DFT results

crystal	space group	theory	reciprocal screening length [Å⁻¹]
InSiSe₃	R-3	a fit to the RPA's screening (on r2SCAN's bands)	1.21